{"compound": "hydroxylated monoclinic HfO2(001), with 7.6 bridging OH per nm²", "system": "surface O atom (bonded to 2 Hf; accepting an H bond from O; 0.9 Å below the adsorbate-free surface's top heavy atom) beside the adsorbed product of the step O-H* + O-HfCl3* → (O)2HfCl2* + HCl (earlier: HfCl4 binds at O-H and loses Cl as HCl), coverage 0.95 per nm²", "method": "r2SCAN on r2SCAN+rVV10 geometries", "remark": "the product may have lower forms", "Q_Bader of O (ground state) [e]": -1.26, "Bader charge on O in the core-hole state, including the charge of the hole [e]": -0.76}
{"compound": "*HCOOH → *HCOO + *H on CH₂CHCH₂*-precovered Ir(211), 1.8 CH₂CHCH₂* nm⁻²", "system": "in-plane cell area 1.09 nm²", "method": "r2SCAN+rVV10//rev-vdW-DF2", "remark": "the same calculation in rev-vdW-DF2 missed its lab check on clean surfaces' barriers; the barrier may be too low, as DFT didn't follow the whole path", "Ea from the adsorbed reactant [eV]": 0.32, "reverse barrier height, Eb,rev, from products at infinite separation on the surface [eV]": 1.59, "ΔΔE_TS (covered − clean, each vs. gas phase) [eV]": 0.07}
{"compound": "elementary step AlI₃* → AlI₂* + I* on CoAl(110) (Al/Co termination, Cl precoverage 6.6 nm⁻²)", "system": "in-plane cell area 0.91 nm²", "method": "harmonic transition-state theory on optB88-vdW//rev-vdW-DF2", "remark": "the same calculation in rev-vdW-DF2 missed its lab check on clean surfaces' barriers; the saddle has no imaginary mode on a rigid slab; the layer rearranges into a higher form than its reference, and a lower one may exist; any barrier to entering the layer is left out; may be too fast, as any rise to the separated fragments isn't counted", "log10 of the reactive sticking coefficient at 300 °C, neglecting site blocking by the layer": -0.2}
{"compound": "gaseous In(EtCp)Me", "system": "name: (ethylcyclopentadienyl)(methyl)indium", "method": "binary-encounter-Bethe (BEB) theory on G0W0 levels//ωB97X-D3(BJ)", "remark": "not checked against measurements", "electron-impact ionization rate constant (Maxwellian EEDF, Te = 2 eV) [m³/s]": 1.7e-15, "electron-impact ionization rate constant (Maxwellian EEDF, Te = 3 eV) [m³/s]": 9.3e-15, "electron-impact ionization rate constant (Maxwellian EEDF, Te = 5 eV) [m³/s]": 4.7e-14, "electron-impact ionization rate constant (Maxwellian EEDF, Te = 10 eV) [m³/s]": 2.1e-13}
{"compound": "amorphous multicomponent oxide with In, Ga and Zn cations in a mole ratio of 3:2:1", "system": "Zn atom (bonded to 5 O; 2.82 Å from the defect) at an O vacancy holding one H (charge +1; as H on metal; the missing O was bonded to 2 In, 1 Ga and 1 Zn; nearest metals In at 2.0 Å, In at 2.1 Å, Ga at 2.7 Å, Zn at 2.9 Å and Zn at 3.0 Å)", "method": "HSE06 on r2SCAN geometries", "remark": "such values missed their lab check; a learned potential made the glass", "C_Q (e²qQ/h) of ⁶⁷Zn [MHz]": 29.1}
{"compound": "cubic ordered In₀.₂₅Al₀.₇₅As", "space_group": "P4̄3m, no. 215", "system": "N at an interstitial site, ordered alloy, under the most favorable growth conditions for the defect, Δμ_N = -2.01 eV relative to the elemental phase", "method": "r2SCAN with HSE06 band edges", "remark": "a lower state may be missing; the defect may not keep this charge in a larger cell; not checked against measurements", "E_form at the VBM (q = +2) [eV]": 4.22}
{"compound": "zinc-blende GaP", "space_group": "F4̄3m, no. 216", "system": "pair made of Ga-site Mg and Ga-site Si, charge 0, atom: P with 1 Si at 2.24 Å, 2 Ga at 2.37 Å and 1 Mg at 2.50 Å, 2.2 Å from the defect", "method": "r2SCAN ΔSCF", "remark": "such values missed their lab check, which had only other elements; one k-point can split like atoms by about 0.3 eV", "P 2p core-level binding energy shift from the defect-free crystal [eV]": -0.05, "initial-state term of ΔEB(P 2p) (defective minus perfect crystal) [eV]": -0.17, "final-state relaxation contribution to the P 2p BE shift from the perfect-lattice value [eV]": 0.12}
{"compound": "clean W(110) surface", "system": "surface W atom (bonded to 10 W, and to Si of the adsorbate; level with the adsorbate-free surface's top heavy atom) beside reacted SiH2 (split into Si (on W) and 2 × H (on W)), surface coverage 0.88 nm⁻²", "method": "r2SCAN ΔSCF on r2SCAN+rVV10 geometries", "remark": "its lab check passed, but had no case like this; other products may be lower", "EB(W 4f7/2) (EF = 0, calibrated to one experimental line) [eV]": 31.05, "W 4f7/2 BE shift from the substrate signal [eV]": -0.34, "W 4f7/2 core-level shift excluding final-state screening, relative to the same line of the substrate [eV]": -0.28, "final-state contribution to the W 4f7/2 core-level shift relative to the substrate peak [eV]": -0.06}
{"compound": "YF₃(010) + 1 YF₃ unit", "system": "reaction Y* + 3 F* + 2 Al(CH3)3(g) → YF(CH3)2(g) + 2 AlF(CH3)2(g) at the added Y atom (originally bonded to 6 F), surface area of 1.66 nm² per cell", "method": "r2SCAN+rVV10", "remark": "this method missed its lab check on which materials etch", "overall energy of reaction per atom etched [eV]": 4.65}
{"compound": "anatase TiO2 with 1 Ga for Ti and 1 V for Ti in 16 formula units", "system": "lowest arrangement found, stress-free, space group P1, the ideal anatase cell's axes a ≤ b", "method": "PBEsol on r2SCAN+rVV10 geometries", "remark": "not checked against measurements", "average BEC of Ti along a [e]": 6.47, "bb component of the Born effective charge tensor averaged over Ti sites [e]": 6.36, "average dynamical effective charge of titanium in the c direction [e]": 5.69, "average BEC of V along a [e]": 6.88, "bb component of the Born effective charge tensor averaged over V sites [e]": 6.33, "average dynamical effective charge of vanadium in the c direction [e]": 6.06}
{"compound": "a-Ga-Zn-O (cation ratio Ga:Zn = 5:1)", "system": "Ga atom (with a share of the trapped electrons; neighbours O at 1.87, 1.89 and 1.95 Å; nearest metal Ga at 2.39 Å; 4.68 Å from the defect) at interstitial H (charge -1; as a hydroxyl; nearest metals Ga at 2.4 Å, Zn at 2.5 Å, Zn at 2.5 Å, Ga at 2.6 Å and Ga at 2.7 Å)", "method": "r2SCAN meta-GGA", "remark": "such values missed their lab check; a learned potential made the glass; metals trap two of the electrons; includes a lasting rearrangement of the glass; the sign means little, as η is near 1", "gallium-71 quadrupolar coupling C_Q [MHz]": 20.0, "asymmetry ηQ of the quadrupole coupling tensor": 0.94}
{"compound": "Si dangling bond (backed by two C and one N) with P substituted for the Si, near the interface of nitrided SiO₂ on 4H-SiC(112̄0)", "system": "0.7 Å into the 4H-SiC from interface 1", "method": "HSE06 hybrid DFT", "remark": "one site in one model; one charge is only metastable; this method missed its lab check", "E(+2/+1) − EV in terms of the 4H-SiC valence band edge [eV]": -0.29, "E(0/-1) − EV in terms of the 4H-SiC valence band edge [eV]": 4.18, "E(0/-2) − EV in terms of the 4H-SiC valence band edge [eV]": 3.94, "E(-1/-2) − EV in terms of the 4H-SiC valence band edge [eV]": 3.70}